Na3Au2Bi3 in Cmcm, neutral Bi vacancy | r2SCAN | ΔM_tot per vacancy: 0.00 μB
Ca₆Mg₂O in Fm3̄m, #225 | r2SCAN+rVV10 | heat of formation: -0.70 eV atom⁻¹
C₄NbTa₄ in I4/m, #87 | r2SCAN | heat of formation: -0.70 eV atom⁻¹
AlCo₆Fe₅ in Immm, #71 | RPBE (remark: on (001)) | double-layer capacitance (RPBE): 19.5 μF/cm² | E_pzc from RPBE: -0.16 V
ordered Sr₀.₅Ca₀.₅Zn in Pmc2₁, #26 | r2SCAN | heat of formation: -0.22 eV atom⁻¹
GeNbNi in Pnma, #62, neutral Va(Nb), Nb-rich | r2SCAN | formation enthalpy: 2.28 eV
hcp yttrium(0001) surface | r2SCAN (remark: on (0001), at a higher saddle than the lowest, with the bond at 1.50 Å) | r2SCAN transition-state energy for N₂ dissociation: -2.338 eV
As₄Ga₂MgSn in I4̄, #82 | r2SCAN+rVV10 | atomic volume: 24.8 Å³ per atom
Cd₇HfSb₁₆(101) surface in I222, #23 | r2SCAN+rVV10 | specific surface energy: 0.48 J/m2
Ba₇O₈₈SnTa₃₂ in P312, #149 | HSE06 | theoretical band gap Eg: 3.43 eV
magnesium indium selenide (MgIn₂Se₄) in R3̄m, #166 | rev-vdW-DF2 | theoretical band gap Eg: 0.26 eV
La₆O₁₂U in R3̄, #148 | r2SCAN | density ρ: 6.62 g/cm^3 | formation energy with respect to competing phases: -54 meV atom⁻¹ | crystal binding energy relative to isolated atoms: 7.06 eV atom⁻¹
TiGa2 in I41/amd, (116) surface | RPBE | DFT (RPBE) adsorption energy for O*: -1.43 eV | ΔE_CO* (RPBE): -1.38 eV | DFT-RPBE adsorption energy of atomic oxygen minus that of CO: -0.05 eV
C2N2Se in Cmce, (113) surface | r2SCAN+rVV10 (remark: perhaps lowered by a distortion) | specific surface energy: 0.16 J/m2
La2Rh3Al5 in Ibam | r2SCAN | total magnetic moment per atom: 0.00 μB per atom
wurtzite boron phosphide(213̄0) surface | r2SCAN | specific surface energy: 1.73 J/m2
magnesium orthovanadate (Mg₃V₂O₈) in Cmce, #64 | r2SCAN | ε_static (point-charge screening): 8.9
1T-TiS2 in P-3m1 | r2SCAN+D4 | G: 29 GPa | elastic modulus (E): 70 GPa
chromium silicon telluride (CrSiTe₃) in R3̄, #148 | r2SCAN+rVV10 | E_exf per unit area: 17.4 meV Å⁻² | exfoliation energy without dispersion correction: 3.72 meV Å⁻²
Ag₄Ge₂HgS₇ in Cc, #9 | DD-r2SCANH with spin-orbit coupling | lowest direct band-to-band transition energy minus band gap in DD-r2SCANH: 0.06 eV
Ag₁₆AsO₃₂Si₇Zn₈ in P1, #1 | r2SCAN | heat of formation: -1.52 eV atom⁻¹
HfCu2 in I4/mmm, (112) surface | r2SCAN | specific surface energy: 2.01 J/m2
Zr5InPb3 in P63/mcm, (11-20) surface | r2SCAN | WF: 3.95 eV
Ca₃Ga₂N₄ in C2/c, #15 | G₀W₀@r2SCAN (with r2SCAN's spin-orbit coupling added) | theoretical minimum direct band gap (G0W0+SOC): 3.48 eV | theoretical G0W0+SOC direct–fundamental gap difference: 0.00 eV